First-principles data

compound & symmetry & case & method & γ$_{surf}$ [J m-2] \\
\hline
BeSiP$_{2}$ & Pna2$_{1}$ & (010)-oriented surface & r2SCAN & 1.06 \\
ordered Ge$_{0.25}$Si$_{0.75}$ & R$\bar{3}$m & (0001)-oriented surface & r2SCAN & 1.48 \\
ordered Ta$_{0.5}$Nb$_{0.5}$N & P6$_{3}$/mmc & (10$\bar{1}$3)-oriented surface & r2SCAN & 2.93 \\
TaVTc$_{2}$ & Fm$\bar{3}$m & (111)-oriented surface & r2SCAN & 3.38 \\
BaPd & P63/mmc & (21-30) surface & r2SCAN & 0.61 \\
ScIn$_{5}$O$_{8}$ & R$\bar{3}$m & (01$\bar{1}$2)-oriented surface & r²SCAN+rVV10 & 0.90 \\
LuNiC$_{2}$ & Amm2 & (211)-oriented surface, spin-restricted & r2SCAN & 1.86 \\
Ti$_{4}$Fe$_{5}$Sb$_{4}$ & P$\bar{4}$3m & (110)-oriented surface & r2SCAN & 1.46 \\